First-principles data

* Sr₂LaIr₉ (space group R3̄m), 193Ir Mössbauer spectroscopy: DFT-r2SCAN mean isomer shift δ with respect to metallic iridium 1.02 mm/s
* RhIr₂Cu (space group P4mm), 193Ir Mössbauer spectroscopy: DFT-r2SCAN mean isomer shift δ with respect to metallic iridium 0.23 mm/s
* Y₄RhIr₃ (space group P4/mmm), 193Ir Mössbauer spectroscopy: DFT-r2SCAN mean isomer shift δ with respect to metallic iridium 1.48 mm/s
* Sc₅ZrIr₄ (space group P4/mmm), 193Ir Mössbauer spectroscopy: DFT-r2SCAN mean isomer shift δ with respect to metallic iridium 1.23 mm/s
* CeIr2Si (space group I41/amd), 193Ir Mössbauer spectrum: DFT-r2SCAN mean isomer shift δ with respect to metallic iridium 1.07 mm/s
* NbIr3Ga2 (space group P4/mmm), 193Ir Mössbauer spectrum: DFT-r2SCAN mean isomer shift δ with respect to metallic iridium -0.27 mm/s
* Sc₅CoIr₄ (space group P4/mmm), 193Ir Mössbauer spectroscopy: DFT-r2SCAN mean isomer shift δ with respect to metallic iridium 1.21 mm/s
* Nb₂CoIrGe₂ (space group Pm), 193Ir Mössbauer spectroscopy: DFT-r2SCAN mean isomer shift δ with respect to metallic iridium 1.35 mm/s
* Y2MgIr4Sn3 (space group P-4m2), 193Ir Mössbauer spectrum: DFT-r2SCAN mean isomer shift δ with respect to metallic iridium -0.07 mm/s
* Ca2NiIr3Ge4 (space group P-4m2), 193Ir Mössbauer spectrum: DFT-r2SCAN mean isomer shift δ with respect to metallic iridium 0.68 mm/s
* V2FeNiIr2Al2 (space group P-4m2), 193Ir Mössbauer spectrum: DFT-r2SCAN mean isomer shift δ with respect to metallic iridium 1.29 mm/s
* Ir₆Ga₅Al (space group Immm), 193Ir Mössbauer spectroscopy: DFT-r2SCAN mean isomer shift δ with respect to metallic iridium -1.18 mm/s